Crystal  Symmetry  System  Theory  Theoretical band gap [eV]
cubic Ni$_2$AgSn  No. 225  uniaxial strain ε = -1.5% along [111]  LDA  0.0